DFT results

formula & symmetry & functional & G_VRH [GPa] & modulus of elasticity (Hill average) [GPa] & maximum zone-centre phonon frequency ω_max of the modelled cell [1/cm] & energy of mixing ΔE_mix (reference states: NaSc₃HgSb₄ and NaSc₃HgAs₄, both in space group P4̄3m) [meV/atom] \\
\hline
rhombohedral NaSc₃HgSb₃As & #160 & PBE & 10.74 & 29.47 & 260.8 & 0.054 \\